Crystal  Space group  Theory  Volume [Å³/atom]
Hg3SnS4  P-43m  rev-vdW-DF2  28.1
ordered HfPt6Al0.5Ga0.5  I4/mmm  TM  15.2
OsSbTe  P21/c  PET-OMat-S (machine-learned potential)  22.8
Be2RaP2  I4/mmm  HSE06  18.6